Calculated properties

r2SCAN predicts that a (110)-oriented surface of LaRhGe$_{3}$ (Pm-3n) has a workfunction of 3.49 eV.